First-principles data

Within r2SCAN+rVV10//rev-vdW-DF2, the reaction Si3H8* → SiH3SiHSiH3* + H* on Si-terminated C54-TiSi2(111) precovered with 8.8 Si per nm² (1.36 nm² cell) (remark: the same calculation in rev-vdW-DF2 missed its lab check on clean surfaces' barriers) is found to have an activation barrier from the adsorbed reactant of 0.81 eV, a reverse activation barrier from the separately adsorbed products of 1.70 eV and an energy of the transition state relative to the gas-phase reactant of 0.34 eV.
the reaction Mo((CH3)3CN)2(N(CH3)2)2* → Mo((CH3)3CN)2(CH3NCH2)(N(CH3)2)* + H* on Mo(110) precovered with 24.0 B per nm² (A = 1.75 nm²) was studied in optB88-vdW//rev-vdW-DF2 (remark: the same calculation in rev-vdW-DF2 missed its lab check on clean surfaces' barriers; the barrier may be too high, as the path starts above the reactants' lowest state; the search may have missed a lower arrangement of the layer), where its activation barrier from the adsorbed reactant equals 1.79 eV, its reverse activation barrier from the separately adsorbed products equals 2.02 eV and its energy of the transition state relative to the gas-phase reactant equals -2.31 eV.
the reaction CHC* → C2* + H* on Co/Si-terminated CoSi(100) was studied in rev-vdW-DF2 (remark: this method missed its lab check), where its activation barrier from the adsorbed reactant equals 0.83 eV.
Within rev-vdW-DF2, the elementary step CH₃NCH* → CH₃NC* + H* at the Al/Rh-terminated (110) surface of RhAl (remark: this method missed its lab check; a much lower path may exist) is found to have an activation barrier from the adsorbed reactant of 1.09 eV.
SiBr₂N(CH₃)₂* dissociation to N(CH₃)₂* and SiBr₂* on the silicon-terminated hexagonal MoSi₂(101̄1) surface was studied in rev-vdW-DF2 (remark: this method missed its lab check; the saddle has no imaginary mode on a rigid slab; the barrier may be too low, as DFT didn't follow the whole path), where its activation barrier from the adsorbed reactant equals 0.44 eV.
Within rev-vdW-DF2, the SiFCH₃* fragmentation step giving CH₃* + SiF* on a NiSi(111) slab with an Ni/Si mixed termination (remark: this method missed its lab check) is found to have an activation barrier from the adsorbed reactant of 0.94 eV.
Within r2SCAN+rVV10//rev-vdW-DF2, the reaction Ru(chd)(CO)3* → Ru(cyclo[CH2CHCHCHCHCH])(CO)3* + H* on Ru(0001) precovered with 1.3 chd per nm² (1.59 nm² cell, chd: 1,3-cyclohexadiene) (remark: the same calculation in rev-vdW-DF2 missed its lab check on clean surfaces' barriers; the search may have missed a lower arrangement of the layer) is found to have an activation barrier from the adsorbed reactant of 0.70 eV, an energy of the transition state relative to the gas-phase reactant of -3.66 eV and an energy of the transition state less that on the clean surface, both relative to the gas of 0.22 eV.
Within RPBE//rev-vdW-DF2, the reaction Rh(MeCp)* → Rh* + (MeCp)* on Rh(211) is found to have an activation barrier from the adsorbed reactant of 0.61 eV.